DFT results

At the r2SCAN + SOC level, CuBe (space group Pm$\bar{3}$m) (remark: not checked against measurements) shows a product of bulk resistivity and electron mean free path, ρ₀λ, for constant mean free path of 6.35 ×10⁻¹⁶ Ω m².
At the optB88-vdW//rev-vdW-DF2 level, the reaction Mo(NH3)Br3* → Mo(NH2)Br3* + H* on Mo/N-terminated β-Mo2N(001) (remark: the same calculation in rev-vdW-DF2 missed its lab check; the barrier may be far too high, as the path may not begin at the reactant's lowest pose) shows a forward activation barrier from the adsorbed reactant of 0.78 eV.
According to harmonic transition-state theory on rev-vdW-DF2, the reaction SiOCH(CH2N(CH3)2)(CH3)* → dmap* + Si* on Ni/Si-terminated NiSi(010) (axes b < a < c) (dmap: 1-dimethylamino-2-propoxide) (remark: this method missed its lab check on barriers) has a log10(k$_f$/s⁻¹) at 200 °C of 4.0, a log10(k$_f$/s⁻¹) at 300 °C of 5.5, a log10(k$_f$/s⁻¹) at 400 °C of 6.5 and a log10 of the backward rate constant in site⁻¹ s⁻¹ at 300 °C and unit coverages of 3.2.
At the HSE06 on r2SCAN geometries level, an O atom (bonded to 2 In and 2 Zn; 2.98 Å from the defect) at interstitial H (charge -1; as a hydroxyl; nearest metals Zn at 2.7 Å, In at 2.8 Å, Ga at 2.8 Å, In at 3.0 Å and Zn at 3.1 Å) in amorphous InGaZnO$_4$ with a low mass density of 5.24 g cm⁻³ (remark: such values missed their lab check; a learned potential made the glass; metals trap two of the electrons, and in HSE06 such forms are almost never as stable as charge +1; includes a lasting rearrangement of the glass) shows an oxygen-17 quadrupolar coupling C_Q of 3.22 MHz.